DFT results

formula & case & functional & remark & ¹⁷⁷Hf isotropic hyperfine parameter a$_{iso}$ [MHz] & dipolar ¹⁷⁷Hf hyperfine coupling constant T (A∥ = a$_{iso}$ + 2T) [MHz] \\
\hline
m-hafnium oxide & (Sn$_{Hf}$ + Ti$_{Hf}$) complex, charge -1, spin 1/2, about C1 symmetry, nucleus: Hf with 7 O at 2.05 to 2.25 Å, 3.38 Å from the atom with the most spin & PBEsol on HSE06 geometries & hardly checked against measurements for such a metal; the isotropic part lacks core polarization & 10.6 & -0.34 \\